Within r2SCAN + SOC, holes in alpha-BeCl2 (Ibam) is found to have a highest power factor over relaxation time (300 K) of 12 ×10¹⁰ W/(m K² s), a highest power factor over relaxation time (600 K) of 23 ×10¹⁰ W/(m K² s) and a highest power factor over relaxation time (900 K) of 28 ×10¹⁰ W/(m K² s).

Electrons in CuAlSeS (I212121) was studied in HSE06 + SOC, where its highest power factor over relaxation time (300 K) equals 3.0 ×10¹⁰ W/(m K² s), its highest power factor over relaxation time (600 K) equals 12 ×10¹⁰ W/(m K² s) and its highest power factor over relaxation time (900 K) equals 26 ×10¹⁰ W/(m K² s).

Within HSE06 + SOC, holes in hexagonal BaZrSi3O9 (No. 188) is found to have a highest power factor over relaxation time (300 K) of 12 ×10¹⁰ W/(m K² s), a highest power factor over relaxation time (600 K) of 24 ×10¹⁰ W/(m K² s) and a highest power factor over relaxation time (900 K) of 28 ×10¹⁰ W/(m K² s).

Within r2SCAN + SOC, electrons in Ga2S3 (Cm) is found to have a highest power factor over relaxation time (300 K) of 7.9 ×10¹⁰ W/(m K² s), a highest power factor over relaxation time (600 K) of 24 ×10¹⁰ W/(m K² s) and a highest power factor over relaxation time (900 K) of 42 ×10¹⁰ W/(m K² s).

Holes in orthorhombic Ba4PtTi2O10 (No. 64) was studied in HSE06 + SOC (remark: The holes are so heavy that they may hop rather than move in bands, which the calculation assumes), where its highest power factor over relaxation time (300 K) equals 2.3 ×10¹⁰ W/(m K² s), its highest power factor over relaxation time (600 K) equals 1.7 ×10¹⁰ W/(m K² s) and its highest power factor over relaxation time (900 K) equals 1.4 ×10¹⁰ W/(m K² s).

Electrons in HfS3 (P21/m) was studied in HSE06 + SOC, where its highest power factor over relaxation time (with a coefficient of at least 100 microvolt per K, 900 K) equals 30 ×10¹⁰ W/(m K² s).

Holes in orthorhombic Na2GeO3 (No. 36) was studied in HSE06 + SOC, where its highest power factor over relaxation time (300 K) equals 21 ×10¹⁰ W/(m K² s), its highest power factor over relaxation time (600 K) equals 23 ×10¹⁰ W/(m K² s) and its highest power factor over relaxation time (900 K) equals 21 ×10¹⁰ W/(m K² s).

Within r2SCAN + SOC, conduction electrons in orthorhombic RbClO4 is found to have a highest power factor over relaxation time (300 K) of 3.1 ×10¹⁰ W/(m K² s), a highest power factor over relaxation time (600 K) of 8.6 ×10¹⁰ W/(m K² s) and a highest power factor over relaxation time (900 K) of 16 ×10¹⁰ W/(m K² s).

Within r2SCAN + SOC, conduction electrons in monoclinic Pb6S5 (No. 12) (remark: The undoped crystal's own electrons and holes change the coefficient by 10 μV/K or more up to 10²¹ per cm³ at 300 K, up to 10²¹ at 600 K and up to 10²¹ at 900 K, and the second set's often at heavier doping and lower temperature too. Those values hang on the overlap, and on giving electrons and holes the same relaxation time. r2SCAN can close a real gap. HSE06 gives these bands no gap) is found to have a highest power factor over relaxation time (300 K) of 14 ×10¹⁰ W/(m K² s), a highest power factor over relaxation time (600 K) of 25 ×10¹⁰ W/(m K² s) and a highest power factor over relaxation time (900 K) of 20 ×10¹⁰ W/(m K² s).

Holes in monoclinic AgGa(SeO4)2 (No. 12) was studied in r2SCAN + SOC (remark: The holes are so heavy that they may hop rather than move in bands, which the calculation assumes), where its highest power factor over relaxation time (300 K) equals 10 ×10¹⁰ W/(m K² s), its highest power factor over relaxation time (600 K) equals 9.1 ×10¹⁰ W/(m K² s) and its highest power factor over relaxation time (900 K) equals 8.8 ×10¹⁰ W/(m K² s).

Conduction electrons in tetragonal ZnBeSe2 (No. 122) was studied in r2SCAN + SOC, where its highest power factor over relaxation time (with a coefficient of at least 100 microvolt per K, 300 K) equals 4.9 ×10¹⁰ W/(m K² s) and its highest power factor over relaxation time (with a coefficient of at least 100 microvolt per K, 600 K) equals 28 ×10¹⁰ W/(m K² s).

Holes in hexagonal WSe2 (No. 187) was studied in r2SCAN + SOC (remark: The undoped crystal's own electrons and holes change the coefficient by 10 μV/K or more up to 10¹⁸ per cm³ at 900 K, and the second set's often at heavier doping and lower temperature too. Those values hang on the gap, and on giving electrons and holes the same relaxation time. r2SCAN usually makes a gap too narrow. HSE06 gives these bands a gap of 1.42 eV), where its highest power factor over relaxation time (300 K) equals 9.6 ×10¹⁰ W/(m K² s), its highest power factor over relaxation time (600 K) equals 24 ×10¹⁰ W/(m K² s) and its highest power factor over relaxation time (900 K) equals 38 ×10¹⁰ W/(m K² s).

Within HSE06 + SOC, conduction electrons in tetragonal PbSe2 (No. 140) is found to have a highest power factor over relaxation time (300 K) of 3.9 ×10¹⁰ W/(m K² s), a highest power factor over relaxation time (600 K) of 12 ×10¹⁰ W/(m K² s) and a highest power factor over relaxation time (900 K) of 21 ×10¹⁰ W/(m K² s).

Conduction electrons in rhombohedral MgSnO3 (No. 161) was studied in HSE06 + SOC, where its highest power factor over relaxation time (300 K) equals 2.3 ×10¹⁰ W/(m K² s), its highest power factor over relaxation time (600 K) equals 6.5 ×10¹⁰ W/(m K² s) and its highest power factor over relaxation time (900 K) equals 12 ×10¹⁰ W/(m K² s).

Conduction electrons in monoclinic Ca3Si2P4 (No. 14) was studied in r2SCAN + SOC (remark: The undoped crystal's own electrons and holes change the coefficient by 10 μV/K or more up to 10¹⁸ per cm³ at 900 K, and the second set's often at heavier doping and lower temperature too. Those values hang on the gap, and on giving electrons and holes the same relaxation time. r2SCAN usually makes a gap too narrow. HSE06 gives these bands a gap of 1.52 eV), where its highest power factor over relaxation time (300 K) equals 12 ×10¹⁰ W/(m K² s), its highest power factor over relaxation time (600 K) equals 28 ×10¹⁰ W/(m K² s) and its highest power factor over relaxation time (900 K) equals 45 ×10¹⁰ W/(m K² s).

Holes in tetragonal Ba5Bi2OTe (No. 123) was studied in HSE06 + SOC, where its highest power factor over relaxation time (300 K) equals 3.4 ×10¹⁰ W/(m K² s), its highest power factor over relaxation time (600 K) equals 6.6 ×10¹⁰ W/(m K² s) and its highest power factor over relaxation time (900 K) equals 9.4 ×10¹⁰ W/(m K² s).